crystal; symmetry; case; theory; remark; workfunction [eV]
Hf2NNiZn (100) surface; P4/nmm; 8.5-Å-thick slab; HSE06; -; 3.76
AgAuBaGe2 (100) surface; I-4m2; 9.1-Å-thick slab; TASK; -; 3.13
AlRh3 (100) surface; I4/mmm; 3.8-Å-thick slab; BEEF-vdW; -; 5.06
Pd2Si2Y (100) surface; I4/mmm; 12.3-Å-thick slab; MS-PBEl; -; 4.22
AlRu3Sc2 (010) surface; Cmmm; 6.6-Å-thick slab; PBEsol; -; 4.40
Sc3NiAl5; P-62m; (10-10) surface, 5.8 Å film; HSE06; -; 3.66
AlAsGa2N2 (100) surface; Imm2; 6.8-Å-thick slab; vdW-DF-cx; -; 4.00
Ge2In4Sr3 (010) surface; C2/m; 9.2-Å-thick slab; WC; -; 3.35
BaIn3Bi2; C2/m; (110) surface, 10.6 Å film; HSE12s; -; 3.51
CuV3 (010) surface; Cmmm; 7.8-Å-thick slab; r2SCAN; -; 4.51
Rh5W (10-10) surface; P-62m; 16.3-Å-thick slab; r²SCAN+D3(BJ)-ATM+SOC; -; 4.44
SrN (strontium mononitride); C2/m; (110) surface plane, 9.0-Å-thick slab; r²SCAN+rVV10; -; 2.31
InIr2Nb2 (101) surface; P4/mbm; 9.6-Å-thick slab; r²SCAN+D3(BJ)-ATM; -; 3.99
KRh2P2; I4/mmm; (101) surface, 7.4 Å film; r2SCAN; -; 4.47
Ca8Ga2Si (100) surface; C2/m; 8.5-Å-thick slab; HSE06; -; 2.75
Bi2Sc6Zn (10-10) surface; P-62m; 20.2-Å-thick slab; r2SCAN; -; 3.39
N3Ti2Zr2 (110) surface; C2/m; 9.0-Å-thick slab; HSE06; -; 3.07
Co2NiRh (11-20) surface; P3m1; 3.8-Å-thick slab; PBEsol; -; 4.57
Mg2PdGa3; P63/mmc; (10-10) surface, 9.0 Å film; GAM; -; 3.71
AlMo4Nb5 (110) surface; P4/mmm; 6.9-Å-thick slab; HSE06; -; 4.72
AlCoGe (100) surface; P4/nmm; 9.7-Å-thick slab; PBEsol; doubtful: the differences between the cells may be largely numerical noise or rounding; 4.80
C2GeSi3 (110) surface; Pmn21; 8.9-Å-thick slab; PBEsol; -; 4.43
NbGa; I41/amd; (001) surface, 4.9 Å film; r2SCAN; -; 3.93
Co2ZnSi; P4/mmm; (110) surface, 15.2 Å film; HSE06; -; 4.72
Al2Au8Mg (100) surface; C2/m; 13.8-Å-thick slab; r2SCAN; -; 4.58
In3Pd2PtY3 (10-10) surface; P-62m; 13.1-Å-thick slab; r²SCAN+SOC; -; 3.44
Sr2Ca2Mg; I4/mmm; (100) surface, 6.2 Å film; HSE06; -; 2.92
PdSc (010) surface; Cmcm; 9.8-Å-thick slab; r2SCAN; -; 3.43
WNi3; I4/mmm; (100) surface, 7.1 Å film; r2SCAN; -; 4.98
MoNbSe3Te; Pmn21; 2D sheet, 1 layer thick; HISS; doubtful; 5.80
Hf3Pd5; P4/mmm; (110) surface, 7.2 Å film; r2SCAN; -; 4.20
EuVO4; -; (001) film, about 11 Å thick, with Se for the outermost O; PBEsol; -; 4.77